Simulation summary

Task: estimate the phonons alone in r2SCAN, at 300 K result for monoclinic Zr$_{2}$Al$_{5}$Si (space group P2$_{1}$/m).
Answer: electron MFP at 300 K (r²SCAN, incl. SOC correction if any) 17.9 nm and intrinsic (phonon-limited) resistivity ρ at 300 K 13.13 μΩ·cm

Task: estimate the DFT-r2SCAN result for RhCuAl3 (space group P3m1).
Answer: formation energy -0.63 eV atom⁻¹

Q: What does DFT-r2SCAN give for cubic Nb$_{4}$Ni$_{8}$Zn$_{3}$Al (space group Pm$\bar{3}$m)?
A: The mass density is 8.51 g/cc, the formation energy ΔE$_{cp}$ relative to the most competing phases is 29 meV/atom, the cohesive energy is 4.72 eV atom⁻¹ and the N(E$_{F}$) is 0.93 per eV per atom.

Q: What does DFT-r2SCAN give for Tb3YN2 (space group P63/mmc)?
A: The bulk modulus K is 82 GPa.